DFT results

| crystal | system | theory | remark | result |
|---|---|---|---|---|
| H impurity at the hcp Ru (11-21)[1-100] symmetric tilt GB | interstitial dopant, areal concentration 4.77×10¹⁸ m⁻² | r²SCAN + Landauer transport | this method missed its lab check on pure metals' clean boundaries; the solute hardly binds there; the solute's site lies off the boundary plane | ΔRA relative to the clean boundary 0.048 fΩ m²; specific resistance 0.443 fΩ m²; R̄ 41.0 %; Landauer conductance per unit area 0.9256 ×10¹⁵ S/m² |
| F at the Σ7 (321)[-111] symmetric tilt grain boundary in bcc Mo | interstitial, 2.69 solute atoms per nm² | PBEsol + Landauer transport | the same calculation in r2SCAN missed its lab check on pure metals' clean boundaries; may not be converged | ΔRA relative to the clean boundary 0.214 fΩ m²; specific resistance 0.952 fΩ m²; R̄ 54.0 %; Landauer conductance per unit area 0.5668 ×10¹⁵ S/m² |
| Ru solutes at the symmetric Σ11 (113)[1-10] tilt boundary in fcc Cu | substitutional at Cu site, 1.18 solute atoms/nm² | r²SCAN + Landauer transport | this method missed its lab check on pure metals' clean boundaries; the solute hardly binds there; the solute's site lies off the boundary plane; may not be converged | ΔRA relative to the clean boundary 0.165 fΩ m²; specific resistance 0.230 fΩ m²; R̄ 20.7 %; Landauer conductance per unit area 0.8995 ×10¹⁵ S/m² |
| nickel on the Sc sublattice at the Σ5 (210)[001] symmetric tilt grain boundary in L1₂-ordered Al<sub>3</sub>Sc | solute concentration per unit boundary area: 2.68 nm⁻² | PBEsol + Landauer transport | the same calculation in r2SCAN missed its lab check on pure metals' clean boundaries; may not be converged | ΔRA relative to the clean boundary 0.89 fΩ m²; specific resistance 2.37 fΩ m²; R̄ 57.8 %; Landauer conductance per unit area 0.2442 ×10¹⁵ S/m² |
| interstitial O at the asymmetric 35.4° grain boundary (1 -4 1)/(-11 -4 5) (Σ27) in bcc W | site ranked 29 of 88 from the most stable by a learned potential, 0.78 solute atoms per nm² | LAK + Landauer transport | the same calculation in r2SCAN missed its lab check on pure metals' clean boundaries; the solute changed the boundary's structure | ΔRA relative to the clean boundary 0.090 fΩ m²; specific resistance 1.75 fΩ m²; ⟨R⟩ for electrons impinging from the (1 -4 1) grain 57.5 %; ⟨R⟩ for electrons impinging from the (-11 -4 5) grain 55.8 %; Landauer conductance per unit area 0.3246 ×10¹⁵ S/m² |
| Si on the Al site at the Σ3 (111)[1-10] symmetric tilt grain boundary of CsCl-type NiAl | solute concentration per unit boundary area: 1.76 nm⁻² | LAK + Landauer transport | the same calculation in r2SCAN missed its lab check on pure metals' clean boundaries; may not be converged | ΔRA relative to the clean boundary 0.032 fΩ m²; specific resistance 0.750 fΩ m²; R̄ 44.7 %; Landauer conductance per unit area 0.5963 ×10¹⁵ S/m² |
| O interstitial at the (-5 -3 4)/(-3 2 1) asymmetric GB (31°) of θ-CuAl<sub>2</sub> | site ranked 29 of 88 by stability with a machine-learned interatomic potential (1 = most stable), 0.91 solute atoms/nm² | PBEsol + Landauer transport | the same calculation in r2SCAN missed its lab check on pure metals' clean boundaries | ΔRA relative to the clean boundary 0.039 fΩ m²; specific resistance 0.970 fΩ m²; ⟨R⟩ for electrons impinging from the (-5 -3 4) grain 49.5 %; ⟨R⟩ for electrons impinging from the (-3 2 1) grain 47.9 %; Landauer conductance per unit area 0.5022 ×10¹⁵ S/m² |
| Si at the Σ5 (210)[001] symmetric tilt grain boundary in fcc Ir | substituting for Ir, 6.05 solute atoms per nm² | PBEsol+SOC + Landauer transport | the same calculation in r2SCAN missed its lab check on pure metals' clean boundaries; the solute changed the boundary's structure; may not be converged | ΔRA relative to the clean boundary 0.422 fΩ m²; specific resistance 0.919 fΩ m²; R̄ 64.3 %; Landauer conductance per unit area 0.6995 ×10¹⁵ S/m² |
| fcc Rh bicrystal with an asymmetric 52.2° Σ75 boundary (3 -4 0)∥(2 -11 10) and interstitial O at the boundary | site ranked 84 of 164 by stability with a machine-learned interatomic potential (1 = most stable), 0.92 solute atoms/nm² | PBEsol + Landauer transport | the same calculation in r2SCAN missed its lab check on pure metals' clean boundaries | ΔRA relative to the clean boundary 0.035 fΩ m²; specific resistance 0.459 fΩ m²; ⟨R⟩ for electrons impinging from the (3 -4 0) grain 51.8 %; ⟨R⟩ for electrons impinging from the (2 -11 10) grain 51.2 %; Landauer conductance per unit area 1.122 ×10¹⁵ S/m² |
| Cl on the Ru site at the Σ3 (111)[1-10] symmetric tilt grain boundary of CsCl-type RuAl | solute concentration per unit boundary area: 6.49 nm⁻² | LAK + Landauer transport | the same calculation in r2SCAN missed its lab check on pure metals' clean boundaries; the solute changed the boundary's structure; may not be converged | ΔRA relative to the clean boundary 2.56 fΩ m²; specific resistance 4.08 fΩ m²; R̄ 85.0 %; Landauer conductance per unit area 0.2081 ×10¹⁵ S/m² |
| tin on the Si sublattice at the Σ11 (113)[1-10] symmetric tilt grain boundary in fluorite CoSi<sub>2</sub> | solute concentration per unit boundary area: 2.13 nm⁻² | LAK + Landauer transport | the same calculation in r2SCAN missed its lab check on pure metals' clean boundaries; may not be converged | ΔRA relative to the clean boundary 0.040 fΩ m²; specific resistance 2.10 fΩ m²; R̄ 62.6 %; Landauer conductance per unit area 0.2976 ×10¹⁵ S/m² |
| (011)-twinned MnP-type NiSi with Si replaced by Cl at the twin boundary | solute concentration per unit boundary area: 1.51 nm⁻² | LAK + Landauer transport | the same calculation in r2SCAN missed its lab check on pure metals' clean boundaries; may not be converged | ΔRA relative to the clean boundary 0.23 fΩ m²; specific resistance 2.11 fΩ m²; R̄ 54.2 %; Landauer conductance per unit area 0.2564 ×10¹⁵ S/m² |